compound & system & theory & remark & thermochemical onset at 0 K [eV] \\
\hline
gas-phase dissociative ionization e⁻ + SbMe2(SMe) → SbMe2 + SMe⁺ (rearranged) + 2 e⁻ & - & CCSD(T)//ωB97X-D3(BJ) & not checked against measurements & 10.42 \\
the gas-phase dissociative ionization e⁻ + Mo(CO)5(SMe2) → Mo(CO)5⁺ + Me2S + 2 e⁻ & - & PBE0-D3(BJ)//ωB97X-D3(BJ) & not checked against measurements & 9.72 \\
gas-phase dissociative ionization e⁻ + Mo(CO)5(py) → Mo(CO)4(py) + CO⁺ + 2 e⁻ & py: pyridine & r2SCAN-D4//ωB97X-D3(BJ) & not checked against measurements & 15.50 \\
dissociative electron ionisation of an isolated NbF₅(PH₃) molecule into NbF₄(PH₃)⁺, atomic fluorine and 2 outgoing electrons & - & CCSD(T)//ωB97X-D3(BJ) & not checked against measurements & 12.67 \\
gas-phase dissociative electron attachment e⁻ + PMe2(OiPr) → PMe(OiPr) + CH3⁻ & - & CCSD(T)//ωB97X-D3(BJ) & not checked against measurements & 2.96 \\
the gas-phase dissociative ionization e⁻ + Cu(nacnac)(NCMe) → Cu(nacnac) + MeCN⁺ + 2 e⁻ & NCMe: acetonitrile, nacnac: N,N'-dimethyl-2,4-pentanediiminato & B2GP-PLYP-D3(BJ)//ωB97X-D3(BJ) & not checked against measurements & 13.11 \\
the gas-phase dissociative ionization e⁻ + GaMe3(NCMe) → GaMe3 + MeCN⁺ + 2 e⁻ & NCMe: acetonitrile & CCSD(T)//ωB97X-D3(BJ) & not checked against measurements & 12.60 \\
the gas-phase dissociative electron attachment e⁻ + WCl5(NEt2) → WCl5⁻ + NEt2 & - & r2SCAN-D4//ωB97X-D3(BJ) & not checked against measurements & -0.93 \\
gas-phase dissociative ionization e⁻ + GeH3(hmds) → GeH2(hmds) + H⁺ + 2 e⁻ & hmds: bis(trimethylsilyl)amido & PBE0-D3(BJ)//ωB97X-D3(BJ) & not checked against measurements & 16.96 \\
gas-phase dissociative electron attachment e⁻ + SbCl3(py) → SbCl2(py)⁻ (as loosely held pieces) + Cl & py: pyridine & CCSD(T)//ωB97X-D3(BJ) & not checked against measurements & 1.55 \\
the gas-phase ion-pair formation e⁻ + WCl5(py) → WCl4(py)⁺ + Cl⁻ + e⁻ & py: pyridine & PBE0-D3(BJ)//ωB97X-D3(BJ) & not checked against measurements & 6.49 \\
gas-phase ion-pair formation e⁻ + GaCl2(hfac) → GaCl(hfac)⁺ + Cl⁻ + e⁻ & hfac: hexafluoroacetylacetonato & ωB97M-V//ωB97X-D3(BJ) & not checked against measurements & 8.07 \\
MoCl₅(hmds) + e⁻ → MoCl₅ + hmds⁻ DEA channel in the gas phase & hmds: bis(trimethylsilyl)amido & PBE0-D3(BJ)//ωB97X-D3(BJ) & not checked against measurements & -1.05 \\
gas-phase dissociative electron attachment e⁻ + CrCpF → CrF + Cp⁻ & - & r2SCAN-D4//ωB97X-D3(BJ) & not checked against measurements & 1.30 \\
dissociative ionization of gaseous BCl₂(NC₄H₈) to BCl₂⁺ + NC₄H₈ + 2e⁻ by electron impact & ligand: pyrrolidino & B2GP-PLYP-D3(BJ)//ωB97X-D3(BJ) & not checked against measurements & 12.70 \\
gas-phase dissociative ionization e⁻ + Te(NHMe)(NEtMe) → Te(NEtMe)⁺ + NHMe + 2 e⁻ & - & ωB97M-V//ωB97X-D3(BJ) & not checked against measurements; a ground state's spin is unsure; spin-contaminated & 9.38 \\